Hf2Si3C5 (space group R3m) by MACE-MPA-0 (machine-learned potential) -> minimum optical phonon frequency ω_min at the Γ point (imaginary modes negative) -31.42 cm-1
ordered In0.25Ga0.25Al0.5Sb (space group P1), P1 ordered phase, 58% dissimilar pairs by PBEsol -> mean atomic volume 30.4 Å3/atom
HfZrSnO6 (space group P3m1), at 15 GPa by PBE -> volume change -5.810 %
ordered Si0.5Ge1.5N2O (space group P1) by PBE+D3 (remark: doubtful: it includes the strain energy of another functional's geometry) -> formation energy from the elements -0.90 eV atom⁻¹
ordered TiTa0.5Nb0.5Ru2 (space group P4/mmm), under biaxial strain of +2.4% in the (001) plane by PBEsol (remark: doubtful) -> E_strained − E_unstrained 13.25 meV per atom
Fe6Sr4SeO16 (space group Fmm2) by PBE+U -> magnetic moment per atom 0.00 μB/atom
Zr2HfSiO8 (space group Pmm2) by PBE -> electron band mass 0.41 m_0
ordered In0.5Al1.5O3 (space group R3) by LDA (remark: doubtful: it includes the strain energy of another functional's geometry) -> formation energy from the elements -2.93 eV atom⁻¹